Cu1 In2 Pd9 (space group P4/mmm, No. 123) by WC → D(E) averaged from about 0.4 eV below to about 0.4 eV above EF 0.837 states/eV per atom
Ba2Pt4Ga3Sb (space group C222), La substituting for Ba, 1 in 6 by HSE06 → D(E) averaged from about 0.4 eV below to about 0.4 eV above EF 0.312 states/eV per atom
Bi1 La3 O1 (space group R-3m, No. 166), S_{O}, 1 in 9 by PBEsol → D(E) averaged from about 0.4 eV below to about 0.4 eV above EF 1.044 states/eV per atom
Fe1 Ir6 W1 (space group P4/mmm, No. 123), Au_{Ir} (site 2 of 2), 1 in 24 by HSE06 → D(E) averaged from about 0.4 eV below to about 0.4 eV above EF 0.360 states/eV per atom, total magnetic moment per cell 0.000 μ_B, maximum local spin moment 3.749 μ_B
ScFe4Ga4Al4 (space group I4/mmm), Tl substituting for Al, 25% Tl by LDA → D(E) averaged from about 0.4 eV below to about 0.4 eV above EF 0.638 states/eV per atom, spin polarisation in the vicinity of the Fermi level -28.79 %, total magnetic moment per cell 5.024 μ_B, maximum local spin moment 1.312 μ_B
Al1 Pt1 Ti1 (space group P6_3/mmc, No. 194), neutral V_{Pt}, 36-atom cell by r2SCAN → D(E) averaged from about 0.4 eV below to about 0.4 eV above EF 0.702 states/eV per atom
Ag4 Al3 Cu1 (space group P2/m, No. 10), neutral V_{Ag} (next to 4 Ag, 4 Al and 4 Cu), 32-atom cell by HSE06 → D(E) averaged from about 0.4 eV below to about 0.4 eV above EF 0.226 states/eV per atom
Cr1 N2 W1 (space group Cm, No. 8), Mn_{Cr}, 1 in 8 by r2SCAN → D(E) averaged from about 0.4 eV below to about 0.4 eV above EF 0.347 states/eV per atom, spin polarisation in the vicinity of the Fermi level -4.04 %, total magnetic moment per cell 0.844 μ_B, maximum local spin moment 3.945 μ_B